| Formula | Symmetry | System | Method | Remark | Result |
|---|---|---|---|---|---|
| Ce-doped polar orthorhombic Hf₀.₅Zr₀.₅O₂ (Pca2₁) with Ce on 12.5% of cation sites | - | stress-free, one quasi-random Hf14Zr14Ce4O64 cell, single domain, axis 1 the long one and 3 along the polarization as counted from fluorite | DFT (LDA) | not checked against measurements | piezoelectric constant e33 -1.71 C/m²; piezoelectric constant e31 -0.97 C/m²; piezoelectric constant e32 -1.37 C/m²; piezoelectric constant e15 -0.06 C/m²; piezoelectric constant e24 0.75 C/m² |
| a free-standing (101) film of 3 cation layers cut from tetragonal (P42/nmc) ZrO2 | - | indexed on a 3.6 × 3.6 × 5.2 Å cell, in-plane lattice relaxed, with areas as cut, bare | HSE06 on r2SCAN+rVV10 geometries | not checked against measurements | energy of the crystal that it was cut from relative to the bulk monoclinic (P21/c) phase 95.3 meV per cation |
| clean Ru(0001) | - | reaction GaMe3 → GaMe2* + Me* (dissociative adsorption), 1.01 nm² cell | r2SCAN+rVV10 | this method missed its lab check on barriers; no saddle was found | activation barrier (from the start of the path) 0.00 eV |
| gaseous AlH2Me | - | name: dihydrido(methyl)aluminium | ωB97M-V without VV10//ωB97X-D3(BJ) | - | dipole moment 0.72 D |
| α-quartz silicon(IV) oxide | - | Pt interstitial defect, net spin 1 μB at charge -1 and 0 μB at charge -2, in a metastable form at charge -1 | DFT-HSE06 | one charge is never the lowest (negative U); such energies were too low in their lab check | vertical emission energy if radiative (electron capture at charge -1) 2.36 eV; vertical photoionization energy (electron release from charge -2) 4.38 eV; vertical emission energy if radiative (hole capture at charge -2) 3.44 eV; vertical photoionization energy (hole release from charge -1) 5.46 eV |
| amorphous InZnO_x (In/Zn = 5/1) | - | O atom (bonded to 3 In; 2.86 Å from the defect) at an O vacancy (charge 0; the missing O was bonded to 1 In and 2 Zn; nearest metals In at 1.7 Å, Zn at 1.7 Å, Zn at 2.6 Å, In at 3.5 Å and In at 3.6 Å) | DFT-r2SCAN | not checked against measurements; a learned potential made the glass; with the core hole its sign may differ | initial-state O 1s binding-energy shift (relative to its element's mean in the defect-free film) -0.28 eV; initial-state O 1s binding-energy shift (relative to the same atom without the defect) -0.16 eV |
| 4H-carborundum | - | O-P pair (Oᵢ–P_Si), 4H polytype, charge +1, C1 symmetry | HSE06 at r2SCAN's lattice | the defect has a further local mode, which wasn't calculated | bond length O-C (at the defect) 1.385 Å; mean distance from P to 4 C neighbours (for the defect's P) 1.801 Å |
| zinc-blende GeSi | F-43m | Fe on Ge's site, ordered model, charge -1, 1 unpaired electron, no free-carrier scattering, 1e20 defects/cm³ | r2SCAN + T-matrix and Boltzmann transport | this method missed its lab check on dopants that give free carriers; leaves out scattering by the defect's spin or reorientation; rough, as its electronic state depends on the k-points; the real, disordered material conducts heat much less well | mean phonon-defect scattering rate from the mass change alone (0.5 THz) 0.00052 ns⁻¹; mean phonon-defect scattering rate from the mass change alone (1 THz) 0.0087 ns⁻¹; mean phonon-defect scattering rate from the mass change alone (1.5 THz) 0.049 ns⁻¹; mean phonon-defect scattering rate from the mass change alone (2 THz) 0.20 ns⁻¹; mean phonon-defect scattering rate from the mass change alone (3 THz) 2.6 ns⁻¹; mean phonon-defect scattering rate from the mass change alone (4 THz) 6.7 ns⁻¹ |
| dissociation of adsorbed TiCl into adsorbed Ti and adsorbed Cl on N/Ti-terminated TiN(100) | - | - | harmonic transition-state theory on r2SCAN+rVV10//rev-vdW-DF2 | the same calculation in rev-vdW-DF2 missed its lab check on barriers | log10 of the forward rate constant in s⁻¹ (200 °C) -1.0; log10 of the forward rate constant in s⁻¹ (300 °C) 1.5; log10 of the forward rate constant in s⁻¹ (400 °C) 3.2; log10 of the backward rate constant in s⁻¹ (300 °C, per site at unit coverages) 13.1 |
| reaction Ti(CH3)2Cp2* → Ti(CH2)(CH3)Cp2* + H* on Al-terminated Al3Ti(110) | - | - | optB88-vdW//rev-vdW-DF2 | the same calculation in rev-vdW-DF2 missed its lab check; it probably has a faster way to split | activation barrier from the adsorbed reactant 1.17 eV; energy of the transition state relative to the gas-phase reactant 0.42 eV |
| clean Mo(110) | - | reaction [C4H9S]* + Ru(tmm)(CO)3 → [C4H9S]Ru(tmm)(CO)2* + CO (Ru(tmm)(CO)3 = tricarbonyl(trimethylenemethane)ruthenium) at a full inhibitor layer of butanethiol (bound by BuSH → C4H9S* + ½ H2; 5.9 per nm²), 1.54 nm² cell, gas at 10 Pa | transition-state theory on r2SCAN+rVV10 | not checked against measurements; from a constrained structure, not a true saddle; other bonds change too; with estimated vibrations | log10 of the prefactor of the reaction from the adsorbed state in s⁻¹ (250 °C) 10.8; log10 of the rate constant of the reaction from the adsorbed state in s⁻¹ (250 °C) -21.1 |
| FeCl₂ + Cl⁻ channel of DEA to gaseous FeCl₃ | - | - | ωB97M-V//ωB97X-D3(BJ) | not checked against measurements; unsure, as CCSD(T) disagrees | thermochemical threshold energy at 0 K -1.44 eV |